DFT results

amorphous-phase InGaZnO<sub>4</sub>, Zn atom (neighbours O at 1.97, 2.05 and 2.18 Å; H at 1.72 and 1.77 Å; nearest metal Zn at 2.69 Å; 1.7 Å from the defect) at an O vacancy holding two H (charge 0; as two H on metals; the missing O was bonded to 1 Ga and 3 Zn; nearest metals Zn at 1.7 Å, Zn at 1.9 Å, Zn at 2.5 Å, Ga at 3.1 Å and In at 3.4 Å)
functional: DFT-r2SCAN
remark: not checked against measurements; a learned potential made the glass; with the core hole its sign may differ
Zn 1s binding energy shift without final-state effects, relative to the Zn average in the defect-free film: 0.58 eV
initial-state ΔBE(Zn 1s) vs. the same atom without the defect: 0.44 eV